Cl1 Cr1 O4 Sr2 (Pbcm, No. 57)
functional: r2SCAN+U
remark: the magnetic order is undecided
largest atomic moment: 0.77 μB
magnetisation: 0.08 T
lead of parallel spins over the best other order: 0.0 meV per magnetic atom

Os1 Ti3 (Pm$\bar{3}$n, No. 223)
functional: DFT-r2SCAN
formation energy: -0.32 eV per atom